DFT results

Calculations on RbAg₃Te₂ (space group P3̄m1) (+0.8% biaxial strain in the (0001) plane) with r2SCAN meta-GGA yield a lowest optical phonon at the zone centre (negative if imaginary) of 36.28 cm⁻¹, a mean electronic relative permittivity of 5.076, a long-wavelength refractive index (mean over directions) of 2.253 and a birefringence (extraordinary less ordinary index) of -0.137.
With PET-OMat-S (machine-learned potential), we obtain for MnP-type WP (space group Pnma) a lowest optical phonon at the zone centre (negative if imaginary) of 115.3 cm⁻¹.
With HSE06 hybrid DFT, we obtain for Zr₅Ga (space group Cmmm) a lowest optical phonon at the zone centre (negative if imaginary) of 101.6 cm⁻¹.
Calculations on Ga₃AlNAs₃ (space group Pmm2) with PET-OMat-S (machine-learned potential) yield a lowest optical phonon at the zone centre (negative if imaginary) of 63.27 cm⁻¹.
Calculations on TiRuAl2 (space group Fm-3m) with N12 yield a lowest optical phonon at the zone centre (negative if imaginary) of 177.1 cm⁻¹.
With HSE12, we obtain for CuAgZnIn (space group F4̄3m) a lowest optical phonon at the zone centre (negative if imaginary) of 96.37 cm⁻¹.
Calculations on MgTiCu₄ (space group F4̄3m) with optPBE-vdW yield a lowest optical phonon at the zone centre (negative if imaginary) of 83.57 cm⁻¹.
With DFT (PBEsol), we obtain for Ga₅PSb₄ (space group Imm2) a lowest optical phonon at the zone centre (negative if imaginary) of 47.60 cm⁻¹, a mean lattice thermal conductivity at 300 K of 14.09 W/(m K) and a mean lattice thermal conductivity at 300 K with a single isotope of each element of 14.30 W/(m K).
With DFT (PBEsol), we obtain for La₃Ag (space group P4/mmm) a lowest optical phonon at the zone centre (negative if imaginary) of 43.10 cm⁻¹.
With r2SCAN meta-GGA, we obtain for BeMg₃Te₄ (space group Cm) a lowest optical phonon at the zone centre (negative if imaginary) of 43.32 cm⁻¹, a mean electronic relative permittivity of 5.437 and a long-wavelength refractive index (mean over directions) of 2.332.
Calculations on Sn₃Pb₃Si₂ (space group P3m1) (+1% biaxial strain in the (0001) plane) with DFT (PBEsol) yield a lowest optical phonon at the zone centre (negative if imaginary) of 18.10 cm⁻¹.
Calculations on Ga₅PAsSb₃ (space group R3m) (+0.8% biaxial strain in the (10-10) plane) with r2SCAN meta-GGA yield a lowest optical phonon at the zone centre (negative if imaginary) of 37.39 cm⁻¹.